Computed values

| formula | space group | theory | result |
|---|---|---|---|
| CsNaLiYBi2 | Pmmn | r2SCAN meta-GGA | calculated band gap 1.6 eV |
| monoclinic Hf2MoO7 | P21 | r²SCAN+rVV10 | volume 12 Å³ per atom |
| AgZn3O4 | P42/mnm | r2SCAN meta-GGA | formation energy -1.2 eV per atom |
| trigonal Ru2WO6 | P321 | r2SCAN meta-GGA | largest atomic moment 0.68 μB; magnetisation 0.25 T; size of the spin polarisation at Fermi level 100 %; lead of parallel spins over the best other order 24.3 meV per magnetic atom |